First-principles data

formula, symmetry, system, expt., method, calculated bandgap energy [eV]
Lu3O4Br, P4/mmm, on the lattice of La3O4Br, -, LDA (VWN), 1.73
ordered In0.5Ga0.5As, Cm, -, "In0.5Ga0.5As (alloy, F-43m): band gap = 0.72 eV (polycrystal, 300 K, direct, n = 5e16 to 2.5e18 cm-3, photoconductivity)", evGW@r2SCAN, 0.82
KSc2F7, Cmmm, -, -, HSE, 8.32
CaCuRuGe2, I-4m2, -, -, GAM, 0.00
Pb5C2Ge3, R3m, at 4 GPa, -, GGA-PBEsol, 0.00
SrSnSSe, Pmm2, -, -, HSE, 0.66
ordered Hf0.5Ti0.5S2, C2/c, -, -, HISS, 1.59
Li2TlAsI6, R-3, +1% uniaxial strain along [0001], -, r²SCAN, 2.19
Mg2ZnO3, Immm, at 8 GPa, -, HSE, 5.04
Y2Sc2O, P4/mmm, -, -, AM05, 0.00
Mg2CdHgSe4, Pm, +0.5% biaxial strain in the (100) plane, -, DD-RSH-CAM, 2.30
Cd2STe, R3m, -, -, HSE, 0.87
GaSb, R-3m, -1% uniaxial strain along [0001], "unstrained GaSb (sphalerite, F-43m): band gap = 0.72 eV", HSE, 0.55
Pt3Pd2, P-3m1, -, -, MS0, 0.00
cubic antiperovskite Mn3InN, -, -, -, HSE, 0.00
La3Fe2Au2, C2/m, -, -, HSE, 0.00